- HgSnBi2, (11-20) surface slab, about 9 Å thick ({110} on the underlying cubic axes), with Zn for the outermost Hg: AM05 work function Φ 4.2 eV
- MnSbTe [P3m1], two-dimensional (2D) nanosheet, 3 layers: HISS (remark: doubtful: this k-mesh is coarse for a metal) work function Φ 5.5 eV
- MnCo4 (110) [I4/m], 7.7 Å film: DFT (PBEsol) work function Φ 4.5 eV
- UOS (100) [P4/nmm], 7.5 Å film: DFT (r2SCAN) (remark: doubtful) work function Φ 4.0 eV
- Sr3Mg2Al4 [C2/m], (010) surface, 9.6 Å film: HISS work function Φ 3.3 eV
- Mg3Ir2Cu (100) [Cmmm], 8.6 Å film: DFT-LDA work function Φ 3.6 eV
- Ti2NiAl3 (10-10) [P6_3/mmc], 13.2 Å film: DFT-LDA (remark: doubtful) work function Φ 4.1 eV
- Ir3Rh [Pm-3m], (111) surface, 8.8 Å film: hybrid DFT (HSE06) work function Φ 5.5 eV
- TiCoSn [Pnma], (100) surface, 12.4 Å film: DFT-LDA work function Φ 4.3 eV
- Sc4Ni5Zn (110) [P4/mmm], 8.8 Å film: DFT (PBEsol) work function Φ 3.7 eV
- CaYIr2Ga (010) [Imm2], 8.6 Å film: DFT (PBEsol) work function Φ 3.6 eV
- Ti2PSe2 [R-3m], sheet, 2 layers: r²SCAN+D3(BJ) work function Φ 5.4 eV
- La3Ga2Ge4 (001) [C2/m], 8.5 Å film: HISS work function Φ 4.0 eV
- La3Pt2Cu4, (001) surface slab, about 8 Å thick ({10-11} on the underlying hexagonal axes), with Au for the outermost Cu: DFT (r2SCAN) work function Φ 3.3 eV
- V5Ge (100) [Cmmm], 10.3 Å film: r²SCAN+D3(BJ)-ATM+SOC work function Φ 4.9 eV
- TiWN2 (11-20) [P3m1], 7.6 Å film: DFT (r2SCAN) work function Φ 3.7 eV
- Mg3Si2, (100) film, about 8 Å thick, with Zn for the outermost Mg: TM work function Φ 3.8 eV
- NbCo3, (0001) surface slab, about 14 Å thick, with Cu for the outermost Co: vdW-DF2 work function Φ 5.0 eV
- BaAu2InSn, (100) surface slab, about 9 Å thick, with Pt for the outermost Au: DFT (r2SCAN) work function Φ 3.7 eV
- Ti3PN (110) [Cmcm], 9.1 Å film: DFT-LDA work function Φ 3.7 eV
- Ru2PtCuAl2 (010) [Cmmm], 12.6 Å film: DFT (r2SCAN) work function Φ 4.9 eV
- Ir2Co (100) [C2/m], 9.3 Å film: BLYP work function Φ 4.5 eV
- Mg2RuGa (10-10) [P6_3/mmc], 14.9 Å film: DFT (r2SCAN) work function Φ 3.6 eV
- BaFe2H6 (10-11) [P6/mmm], 12.3 Å film: r²SCAN+rVV10 work function Φ 3.6 eV
- Ru3PtAl4 (11-20) [R-3m], 6.3 Å film: DFT (r2SCAN) work function Φ 4.8 eV
- Zr8N2O3 (110) [C2/m], 16.4 Å film: HSE03 work function Φ 3.1 eV
- SrY4In5 (110) [P4/mmm], 10.6 Å film: WC work function Φ 3.0 eV
- MgIr2Sn2, (10-10) surface slab, about 12 Å thick (on the ordered crystal's own axes): optB86b-vdW work function Φ 4.8 eV
- Cu2GeSeTe2 (100) [Imm2], 8.5 Å film: DFT (PBEsol) work function Φ 5.1 eV
- Y2PtGa2 [C2/m], (010) surface, 4.3 Å film: r²SCAN+D3(BJ) work function Φ 3.5 eV
- ordered Ba0.5Sr0.25Ca0.25 (110) [P4mm], 6.8 Å film: hybrid DFT (HSE06) work function Φ 2.3 eV
- AuCu3-type YPd3 (111), 7.0 Å film: hybrid DFT (HSE06) work function Φ 4.0 eV